First-principles data

Cs3MnI5 [I4/mcm]; r2SCAN; length of lattice vector a 10.29 Å; unit-cell parameter c 16.63 Å
BeAg2SiS4 [I-4, tetragonal], B_Si, on 1 of 5 sublattice sites; r2SCAN; length of lattice vector a 5.596 Å; unit-cell parameter c 9.552 Å; average bond length at the dopant site (4 nearest neighbors) 1.945 Å; relative variation of the volume per atom -2.164 %